DFT results

Compound; Symmetry; Case; Functional; Remark; Result
4H-silicon carbide; P63mc; substitutional N on the C site adjacent to substitutional P on the C site, 4H polytype, charge +1, spin 1/2, on the hexagonal site of C and the hexagonal site of C, about C1 symmetry, nucleus: Si with 3 C at 1.86 to 1.87 Å and 1 N at 1.88 Å, 3.14 Å from the atom with the most spin; DD-PBE0 on HSE06 geometries; sensitive to the k-mesh; Voronoi spin population of the atom 0.021 electrons
diamond cubic silicon; Fd-3m; Sc interstitial, charge +2, spin 1/2, about C3v symmetry, nucleus: Si with 4 Si at 2.33 to 2.35 Å, 4.82 Å from the atom with the most spin; DD-PBE0 on HSE06 geometries; -; Voronoi spin population of the atom 0.002 electrons
zinc-blende GaP; F-43m; vacancy of Ga next to a vacancy of P, charge -3, spin 1/2, about Cs symmetry, nucleus: Ga with 4 P at 2.35 to 2.37 Å, 3.98 Å from the atom with the most spin; r2SCAN on HSE06 geometries; -; Voronoi spin population of the atom 0.024 electrons
HfSiO4; I41/amd; vacancy of O next to interstitial H, charge 0, spin 1/2, about Cs symmetry, nucleus: Si with 4 O at 1.62 to 1.63 Å, 3.6 Å from the atom with the most spin; DD-PBE0 on HSE06 geometries; this charge is never the stable one; Voronoi spin population of the atom 0.010 electrons
wurtzite gallium nitride; -; substitutional Fe on the Ga site adjacent to a H interstitial, charge +1, spin 5/2, about C3v symmetry, nucleus: Ga with 4 N at 1.90 to 2.01 Å and 1 Fe at 2.65 Å, 2.65 Å from the atom with the most spin, mean of 3 alike; PBEsol on HSE06 geometries; -; Voronoi spin population of the atom 0.010 electrons
α-quartz silica; -; F interstitial, charge 0, spin 1/2, about C1 symmetry, nucleus: Si with 4 O at 1.59 to 1.62 Å, 3.63 Å from the atom with the most spin; DD-PBE0 on HSE06 geometries; -; Voronoi spin population of the atom 0.005 electrons
bixbyite indium(III) oxide; Ia-3; In vacancy defect adjacent to a H interstitial, charge -1, spin 1/2, on the In site with 6 O at a mean 2.19 Å, about C1 symmetry, nucleus: In with 6 O at 2.06 to 2.29 Å, 2.29 Å from the atom with the most spin; r2SCAN on HSE06 geometries; this charge is never the stable one; Voronoi spin population of the atom -0.005 electrons
zinc-blende SiGe; F-43m; vacancy of Si, an ordered alloy, charge -3, spin 1/2, about C2v symmetry, nucleus: Si with 4 Ge at 2.40 to 2.43 Å, 2.43 Å from the atom with the most spin, mean of 4 alike; hybrid DFT (HSE06); -; "Voronoi spin population of the atom 0.022 electrons; l = 1 component of the spin population in the atom's PAW sphere 0.003 electrons; d contribution to the site's PAW-sphere spin magnetisation 0.002 electrons"
baddeleyite-type hafnia; -; oxygen divacancy, charge +1, spin 1/2, on the O site with 4 Hf at a mean 2.20 Å and the O site with 3 Hf at a mean 2.08 Å, about C1 symmetry, nucleus: Hf with 7 O at 2.04 to 2.25 Å, 3.39 Å from the atom with the most spin; r2SCAN on HSE06 geometries; -; Voronoi spin population of the atom 0.005 electrons
IGZO; P2/m; Zn antisite on the Ga site adjacent to a Zn antisite on the Ga site, Ga and Zn ordered in rows, charge +1, spin 3/2, about Cs symmetry, nucleus: Ga with 5 O at 1.84 to 2.15 Å, 3.97 Å from the atom with the most spin, mean of 2 alike; DD-PBE0 on HSE06 geometries; -; Voronoi spin population of the atom -0.010 electrons
β-silicon nitride; P63/m; substitutional Fe on the Si site, charge -1, spin 5/2, about Cs symmetry, nucleus: Fe with 4 N at 1.89 to 1.90 Å, part of the defect and with the most spin; PBEsol on HSE06 geometries; -; Voronoi spin population of the atom 3.782 electrons
ordered Hf0.5Zr0.5O2; Pc; substitutional Al on the Hf site adjacent to an O vacancy defect, polar orthorhombic phase, Hf and Zr in alternate (001) planes, charge +2, spin 1/2, on the O site with 2 Hf and 2 Zr at a mean 2.19 Å, about C1 symmetry, nucleus: Hf with 7 O at 2.05 to 2.29 Å, 3.75 Å from the atom with the most spin; r2SCAN on HSE06 geometries; -; Voronoi spin population of the atom -0.001 electrons